We ran LDA on HfSnSe4 (No. 123) and found that its DOS within ~0.2 eV of E_F is 0.598 states/eV per atom.
We ran LDA on Ge3C (No. 12) (+2% biaxial strain in the (010) plane, other dimensions held) and found that its DOS within ~0.2 eV of E_F is 0.064 states/eV per atom.
When SrPd2As2 (No. 139) (at 2 GPa) is calculated with LDA, the DOS within ~0.2 eV of E_F is 0.359 states/eV per atom.
We ran LDA on MoRuSe2Te2 (No. 10) (at 4 GPa) and found that its DOS within ~0.2 eV of E_F is 0.436 states/eV per atom.
We ran rev-vdW-DF2 on a two-dimensional crystal of niobium(IV) sulfide and found that its DOS within ~0.2 eV of E_F is 0.885 states/eV per atom and its average in-plane Young's modulus Y_2D is 91.64 N/m.
We ran r2SCAN on NbZr2TiSi4 (No. 6) and found that its DOS within ~0.2 eV of E_F is 0.421 states/eV per atom.
We ran r2SCAN on silver bismuthate (No. 148) (-2.4% biaxial strain in the (0001) plane) (remark: doubtful) and found that its DOS within ~0.2 eV of E_F is 0.167 states/eV per atom.
We ran WC on MgAg2 (No. 63) (remark: doubtful: it relaxed to a cell whose proportions differ from the given one's by over 8%) and found that its DOS within ~0.2 eV of E_F is 0.290 states/eV per atom.
We ran PBE on InBAs2 (No. 156) and found that its DOS within ~0.2 eV of E_F is 0.168 states/eV per atom.
When AlBAs2 (No. 164) is calculated with LDA, the DOS within ~0.2 eV of E_F is 0.348 states/eV per atom.
We ran PBE on AuGa2 (No. 225) (on the lattice of AuAl2) and found that its DOS within ~0.2 eV of E_F is 0.297 states/eV per atom and its Fermi-surface average of v_F is 11.40 10⁵ m/s.
We ran revPBE on Ti3NbN4 (Cmmm) and found that its DOS within ~0.2 eV of E_F is 0.420 states/eV per atom.
We ran PBEsol on LuPtCd2 (No. 123) and found that its DOS within ~0.2 eV of E_F is 0.479 states/eV per atom and its Fermi-surface average of v_F is 6.506 10⁵ m/s.
When delta2-molybdenum mononitride (-3% uniaxial strain along [1-100]) is calculated with PBE, the DOS within ~0.2 eV of E_F is 0.494 states/eV per atom, the Fermi-surface average of v_F is 6.667 10⁵ m/s, the energy relative to the unstrained structure is 14.10 meV per atom and the σ (uniaxial, tension positive) is -15.16 GPa.
We ran PBE on RuCoRh (No. 107) and found that its DOS within ~0.2 eV of E_F is 1.287 states/eV per atom, its Fermi-surface average of v_F is 3.749 10⁵ m/s, its electron spin polarization in an energy window around E_F is -2.27 % and its largest on-site spin moment is 0.832 μB.
We ran PBE+D2 on Co2PI (No. 187) (on the lattice of Mn2PI) and found that its DOS within ~0.2 eV of E_F is 1.288 states/eV per atom, its Fermi-surface average of v_F is 1.742 10⁵ m/s, its electron spin polarization in an energy window around E_F is -60.27 % and its largest on-site spin moment is 0.627 μB.